DFT results

Calculations on La2Er2In2O (I4/mmm) with r²SCAN yield a magnetization M of 0.82 μ_B/atom.

Calculations on Ti3RhCo4Ir4 (P2/m, no. 10) with r²SCAN yield a magnetization M of 0.58 μ_B/atom.

Calculations on Cu4NpO5 (I4/m, no. 87) with GGA-PBEsol yield a magnetization M of 0.10 μ_B/atom.

Calculations on InRuO3 (Pnma) with GGA-PBEsol yield a magnetization M of 0.18 μ_B/atom.

Calculations on PuCo2 (Fd-3m, no. 227) with PBEsol+SOC (remark: doubtful: the run may have ended in a false, metastable or unconverged electronic or spin state) yield a magnetization M of 0.00 μ_B/atom.

With TM, we obtain for Fe3PtNi2 (Pmma, no. 51) a magnetization M of 1.62 μ_B/atom.

With HISS, we obtain for FeCo2Ni (I-4m2, no. 119) (ε_biax = +1.6% in the (001) plane, all other strains zero) (remark: doubtful: the cells may be in different spin or electronic states, so their differences needn't come from the stated change) a magnetization M of 2.02 μ_B/atom.

Calculations on Cu2NiO2 (C2/c, no. 15) (↑↑↓↓ spin order) with LDA+U yield a magnetization M of 0.00 μ_B/atom.